Computed values

Calculations on Li2SiF6 (space group P21212) with PBE yield a formation energy per atom of -3.11 eV atom⁻¹. Experimentally, Li2SiF6 (P321) has a formation enthalpy of -2880 kJ/mol (298.15 K).
Calculations on HfZrO4 (HZO) (space group I-4m2) with r²SCAN yield a formation energy per atom of -3.73 eV atom⁻¹.
With r²SCAN, we obtain for AlZnIr (space group Fdd2) a formation energy per atom of -0.63 eV atom⁻¹.
With r²SCAN, we obtain for VNiRb2F6 (space group Fm-3m) a formation energy per atom of -2.85 eV atom⁻¹.